An In atom (neighbours O at 2.08, 2.16, 2.20, 2.34 and 2.43 Å; H at 1.84 Å; nearest metal Ga at 3.19 Å; 1.84 Å from the defect) at an O vacancy holding one H (charge -1; as H on metal; the missing O was bonded to 1 In, 2 Ga and 1 Zn; nearest metals Zn at 2.1 Å, In at 2.2 Å, Ga at 2.2 Å, Ga at 2.8 Å and Zn at 3.1 Å) in amorphous In-Ga-Zn oxide (In:Ga:Zn = 1:4:1) was studied in HSE06 on r2SCAN geometries (remark: such values missed their lab check, which had only other elements; a learned potential made the glass; it may ionize in a larger cell; metals trap two of the electrons, and in HSE06 such forms are almost never as stable as charge +1), where its ¹¹⁵In nuclear quadrupole coupling constant (C_Q) equals 355 MHz and its asymmetry η_Q of the quadrupole coupling tensor equals 0.27.
Within transition-state theory with Eckart tunneling on ωB97M-V//ωB97X-D3(BJ), the silylation channel of the gas-phase IrCl(CO)3 + Si2Cl6 reaction leading to Ir(SiCl3)(CO)3 + SiCl4 (remark: not checked against measurements) is found to have a log₁₀ of the rate coefficient in cm³ molecule⁻¹ s⁻¹ at 100 °C in the high-pressure limit of -30.9, a log₁₀ of the rate coefficient in cm³ molecule⁻¹ s⁻¹ at 200 °C in the high-pressure limit of -27.7, a log₁₀ of the rate coefficient in cm³ molecule⁻¹ s⁻¹ at 300 °C in the high-pressure limit of -25.6 and a log₁₀ of the rate coefficient in cm³ molecule⁻¹ s⁻¹ at 400 °C in the high-pressure limit of -24.1.
Rh_4/ZnO(10-10) (wurtzite, bare surface) (lowest-energy isomer identified, without surface reaction) was studied in DFT-PBEsol (remark: the same calculation in r2SCAN+rVV10 missed its lab check; the intact adatom is only metastable; its magnetic state differs between methods), where its average adatom–adatom binding energy per atom of the cluster, isolated-adatom reference (positive = attractive) equals 1.56 eV and its dissociation energy for loss of one atom as an isolated adatom equals 2.19 eV.
Within HISS, the V_O + 2H defect close to the orthorhombic HfO2(100)/amorphous SiO2 interface (0.3 Å deep in the o-phase HfO2, relative to interface 1) (remark: one site in one model; includes a wider rearrangement of the stack; not checked against measurements) is found to have a binding energy of 2 H relative to free atoms (positive = bound), in charge state +2 before and after of 5.06 eV and a binding energy of 2 H relative to free atoms (positive = bound), in charge state +1 before and after of 4.91 eV.
HF2⁻ cleavage of Si-C in SiF3-C6H5(aq), a cluster model of a low-κ film as made or after plasma (3 extra explicit H2O, [etchant] = 1 M, associative pathway) was studied in ωB97M-V/C-PCM//B3LYP-D4 (remark: this method missed its lab check; the change with temperature is unreliable), where its log10 of the per-bond transition state theory rate in s⁻¹ at 80 °C in 1 M etchant equals -0.7.
the dissociation of adsorbed N2H4 into 2 adsorbed NH2 on Mo(110) with 1.8 preadsorbed CH2CHCHCH2 per nm² (slab cell with a surface area of 1.12 nm²) was studied in harmonic transition-state theory on RPBE//rev-vdW-DF2 (remark: the layer has a lower arrangement that the search missed; any barrier to entering the layer is left out), where its base-10 logarithm of the reaction probability per incident gas molecule at 300 °C, if not blocked by the layer equals -1.7.
an O vacancy with 2 N in place of 2 O beside it near the interface of amorphous Al2O3 on β-Ga2O3(-201) (1.1 Å into the β-Ga2O3 from interface 1) was studied in TASK (remark: one site in one model; involves a charge at which two N have bonded as N2 or its anion; the defect moves or rebonds away from this site; includes a wider rearrangement of the stack; a broken-symmetry spin state; the same calculation in HSE06 missed its lab check), where its charge transition level (CTL) +6/+2 with the β-Ga2O3 VBM set to zero equals 0.91 eV and its charge transition level (CTL) +4/+2 with the β-Ga2O3 VBM set to zero equals 0.74 eV.
Within r2SCAN+rVV10 on rev-vdW-DF2 geometries, an ordered monolayer of the carboxylic acid C13H26O2 (R-COOH → RCOO* + ½ H2, R = dodecyl) on clean Cu(110) single-crystal surface (1-molecule cell, 5.58 molecules/nm²) (remark: this kind of calculation missed its lab check; such changes were mostly too negative; a thicker slab binds a little more weakly) is found to have an overlayer-induced change in work function ΔW of -0.05 eV.
Within PBEsol on HSE06 geometries, a pair made of a substitutional niobium impurity at the zirconium site and a substitutional strontium impurity at the zirconium site in monoclinic zirconium oxide (P21/c, No. 14) (charge -2, spin 1/2, about C1 symmetry, nucleus: O with 1 Nb at 1.94 Å, 1 Zr at 1.99 Å and 1 Sr at 2.29 Å, 1.94 Å from the atom with the most spin) is found to have an isotropic hyperfine interaction with the oxygen-17 nucleus of 1.63 MHz, an A_dip(¹⁷O) (A∥ = A_iso + 2A_dip) of -1.59 MHz, a C_Q(¹⁷O) of 2.22 MHz and a net unpaired spin inside the atomic Voronoi polyhedron of 0.010 electrons.
A substitutional cobalt impurity at the boron site in Al7 B1 N8 (Cm, No. 8) (atomically ordered alloy) was studied in DFT-HSE06 (remark: this method missed its lab check), where its highest stable charge q equals 1 e.
Within transition-state theory with Eckart tunneling on CCSD(T)//ωB97X-D3(BJ), Ga(C2H5)2I + HI → Ga(C2H5)I2 + C2H6 (gas-phase protonolysis) (remark: the same calculation in ωB97M-V missed its lab check on rates; its basis overbinds saddles with such heavy atoms, so the barrier is probably too low) is found to have a log₁₀ of the rate coefficient in cm³ molecule⁻¹ s⁻¹ at 100 °C in the high-pressure limit of -17.4, a log₁₀ of the rate coefficient in cm³ molecule⁻¹ s⁻¹ at 200 °C in the high-pressure limit of -16.6, a log₁₀ of the rate coefficient in cm³ molecule⁻¹ s⁻¹ at 300 °C in the high-pressure limit of -16.1 and a log₁₀ of the rate coefficient in cm³ molecule⁻¹ s⁻¹ at 400 °C in the high-pressure limit of -15.6.
F interstitial in a metal–insulator–metal stack of amorphous HfO2 with Ru(0001) electrodes (7.4 Å from the electrode's outer plane at interface 1, in the amorphous HfO2, 10.5×10¹³ per cm²) was studied in DFT-HSE06 (remark: one site in one model; includes another atom's leaving its site; includes a wider rearrangement of the stack; run without spin; only one void was searched; not checked against measurements), where its formation energy with E_F at the electrode Fermi level, relative to F2 molecules equals -4.73 eV.
C diffusion along the (11-21)[1-100] symmetric tilt grain boundary in hcp Ru was studied in DFT-r2SCAN (remark: this method missed its lab check), where its energy penalty for substitutional occupancy by C relative to its most stable state there equals 1.25 eV and its E(C_i) − E(most stable C state there) equals 0.00 eV.
Within r2SCAN+rVV10, F_Se in free-standing puckered monolayer SnSe is found to have an equilibrium charge state at midgap of 1 e.
A pair made of a substitutional nitrogen impurity at the oxygen site and a substitutional zirconium impurity at the hafnium site in monoclinic hafnium dioxide (P21/c, No. 14) (charge 0, spin 1/2, on the O site with 3 Hf at a mean 2.08 Å, about C1 symmetry, nucleus: O with 3 Hf at 2.14 to 2.26 Å and 1 Zr at 2.25 Å, 2.97 Å from the atom with the most spin) was studied in r2SCAN on HSE06 geometries (remark: this charge is never the stable one), where its C_Q(¹⁷O) equals -0.60 MHz and its net unpaired spin inside the atomic Voronoi polyhedron equals 0.016 electrons.
Within HSE06-D3(BJ)//r2SCAN+rVV10, the etch reaction SnF4(s) + 2 PEt3(g) → SnF4(PEt3)2(g) of SnF4 in its bulk form (I4/mmm) (remark: only r2SCAN+rVV10 has a lab check's verdict) is found to have a ΔE_rxn per atom removed (overall reaction) of -1.14 eV.
The reaction OH(surface) + HF(g) → F(surface) + H2O(g) on restructured, hydroxylated tetragonal-phase SrTiO3(001) slab, SrO-terminated, with OH bridging pairs of Sr and lattice OH, 0.8 OH per square nanometre swapped for F (1.21 nm² slab cell) was studied in r2SCAN+rVV10 (remark: not checked against measurements), where its mean differential reaction energy over the range from zero to this coverage equals -0.81 eV.
Within DFT-r2SCAN, Co substituting for Al at the coincidence interface of Al-terminated θ-CuAl2(001) with Ti(0001) (substituting on the most open Al site, one solute atom per 1.08 nm², matched at 3:15 surface cells, rotated by 15°, Ti strained by 0.1% and -3.6%) (remark: not checked against measurements; an idealized interface, with no sites tried inside the Ti; the partner has distorted; may depend strongly on the coverage; the host has moments that may be an artifact; the interface was relaxed in a higher electronic state; the solute relaxes over 1 Å off that site) is found to have a solute binding energy relative to a substitutional site in bulk CuAl2, negative if bound of -0.46 eV.
Within HSE06 on r2SCAN geometries, an O atom (bonded to 2 Ga and 1 Zn; 3.08 Å from the defect) at an O vacancy (charge 0; the missing O was bonded to 3 Ga; nearest metals Ga at 1.5 Å, Ga at 1.9 Å, Ga at 2.2 Å, Ga at 3.1 Å and Zn at 3.4 Å) in amorphous Ga-Zn oxide (Ga:Zn = 2:1) (remark: such values missed their lab check; a learned potential made the glass; includes a lasting rearrangement of the glass) is found to have a ¹⁷O quadrupolar coupling constant C_Q of 5.53 MHz.
The etch step (*GeH)(*Si)2Si(OH) + HF(g) → (*Si)2SiF(OH) + *GeH2 (HF breaking the Si-Ge dimer bond) on Si0.5Ge0.5(100), with OH on each dimer's Si and H on its Ge, on alternate sides of the row (at a site where one Si atom starts bonded to O at 1.66, Si at 2.35, Si at 2.37, Ge at 2.47 Å, 1.22 nm² cell) was studied in r2SCAN+rVV10 (remark: this method missed its lab check on barriers; one random arrangement of the alloy), where its activation barrier relative to the adsorbed state equals 1.61 eV, its transition-state energy relative to the separated reactants equals 0.92 eV and its reverse barrier equals 2.49 eV.
Within HISS, a substitutional technetium impurity at the aluminum site in w-aluminium nitride (total spin moment of 5 μB in the -1 charge state and 4 μB in the -2 charge state) is found to have a mass-weighted displacement ΔQ between charge states -1 and -2 of 2.66 amu^½ Å and a max. atomic displacement, -1/-2 of 0.24 Å.
an isolated Hf adatom at the A step of stepped Al(111) (square microfacet) was studied in DFT-PBEsol (remark: the same calculation in r2SCAN+rVV10 missed its lab check on metal adatoms; the adatom is metastable, as it's lower once it enters or rearranges the surface), where its energy change on adsorbing a free atom at the step's foot (negative if bound) equals -5.878 eV.
Pt on Si's site with added H near the interface of SiO2 on Si0.75Ge0.25(001) strained to Si (3.4 Å deep in Si0.75Ge0.25, measured from interface 1) was studied in HISS (remark: one site in one model; shallow levels aren't counted), where its energetically favoured charge state with E_F at the top of the Si0.75Ge0.25 valence band equals 1 e and its stable charge state at the CBM of Si0.75Ge0.25 equals -1 e.
A substitutional phosphorus impurity at the oxygen site in magnesium aluminum oxide spinel (Fd-3m, No. 227) (chemical potentials referenced to the elemental phases) was studied in rev-vdW-DF2 with HSE06 band edges (remark: not checked against measurements), where its formation energy with the Fermi level at midgap equals 9.55 eV and its thermodynamically stable charge state at E_F = E_VBM + E_g/2 equals 0.00 e.
A pair made of a substitutional molybdenum impurity at the tungsten site and interstitial hydrogen in 2H-tungsten(IV) selenide (2H, expt. lattice constants, q = +1, Cs defect symmetry) was studied in DFT-r2SCAN, where its average H–W bond length over 3 bonds to the defect H equals 1.911 Å and its total magnetic moment (spin contribution) equals 0 μ_B.
Within optB88-vdW//rev-vdW-DF2, the reaction Al(dmap)(CH3)2* → Al(dmap)(CH3)* + CH3* on Al-terminated NiAl(100) (dmap: 1-dimethylamino-2-propoxide) (remark: this method puts whole depositions too far uphill) is found to have a reaction energy relative to isolated adsorbed species, without coadsorbate interactions of -0.47 eV.
Within r2SCAN+rVV10, the etch step CH3Cl(g) → CH3 (on 1 Ge) + Cl (on 1 Ge) (CH3Cl breaking its C-Cl bond) on bare Ge(111), with adatoms and rest atoms (2×2) (1.66 nm² cell) is found to have a change in outward dipole moment per cell from the initial surface to the transition state of -0.05 e Å, a q_Hirshfeld(reacting Ge, TS) of 0.10 e, a q_Hirshfeld(reacting C, TS) of -0.06 e, a q_Hirshfeld(reacting Cl, TS) of -0.12 e and a change in outward dipole moment per cell from the initial surface to the adsorbed products of -0.20 e Å.
Within TASK, a Ga dangling bond (backed by three N) with added SH near the interface of Al2SiO5 on GaN(0001) (0.8 Å deep in GaN, interface 1, Ga-face (0001) GaN/Al2SiO5) (remark: one site in one model; shallow levels aren't counted; a lower structure may be missing; the passivant also bonds to other atoms; a nearby site is lower; a lower state of another sort isn't counted; includes a wider rearrangement of the stack; its depth differs with its charge) is found to have an energetically favoured charge state with E_F at the top of the GaN valence band of 2 e and a stable charge state at the CBM of GaN of 0.00 e.
Within optB86b-vdW on r2SCAN geometries, Re on Si's site in CoSi2 (Fm-3m) (remark: not checked against measurements) is found to have a Re impurity formation energy, referenced to bulk Re and bulk Si of 0.83 eV.
Within LAK with a full core hole on r2SCAN geometries, an O atom (neighbours Ga at 1.85 Å (which has 4 O), In at 2.06 Å (5 O), In at 2.14 Å (5 O); 2.33 Å from the defect) at an O vacancy (charge +2; the missing O was bonded to 2 In and 1 Ga; nearest metals In at 2.5 Å, Ga at 2.6 Å, In at 2.6 Å, In at 3.2 Å and In at 3.5 Å) in amorphous In-Ga-Zn oxide (In:Ga:Zn = 4:1:1) (1 eV broadening, energy scale calibrated to ZnO's measured peak) (remark: not checked against measurements; a learned potential made the glass) is found to have an absolute height of the 1st of 3 peaks in the oxygen K-edge absorption spectrum of 1.27 Mb, a maximum cross-section σ_max of O K-edge absorption peak 2 of 3 of 0.64 Mb and an O K-edge XANES peak cross-section (peak 3 of 3) of 0.44 Mb.
Within DD-r2SCAN, a pair made of carbon at a substitutional site and antimony at a substitutional site in elemental silicon-I (total spin moment of 0 μB in the +1 charge state and 1 μB in the 0 charge state) (remark: the pair isn't bound at some charges; such values missed their lab check) is found to have a vertical absorption energy for exciting an electron from the defect at charge 0 to the conduction band of 0.75 eV and a vertical emission energy for radiative capture of a hole by the defect in charge state 0 of 0.40 eV.
bulk ZnTe (F-43m) in which 3.12% of the tellurium sites are occupied by antimony (impurity density 5.6×10²⁰ cm⁻³) (regular array of uncharged dopant atoms, r2SCAN+rVV10-optimized cell of the undoped host, spin-orbit effects omitted) was studied in TASK on r2SCAN geometries (remark: not checked against measurements), where its ratio of free-hole concentration to dopant concentration equals 1.